## tetragonal Ru2NiAl3 in No. 123
optB88-vdW results
E_f: -0.68 eV per atom

## cubic In2AuAg in No. 225
r2SCAN+SOC results
atomic volume: 20.5 A^3/atom

## orthorhombic BaMoO4 in No. 63
LDA results
remark: doubtful
reciprocal of the direction-averaged inverse hole effective mass: 5.407 m0

## CsRb2NbSe3Te in Cm, +3% uniaxial strain along [010], other dimensions held
HSE06 results
remark: without LO-TO splitting
highest optical phonon frequency at Γ: 322 cm-1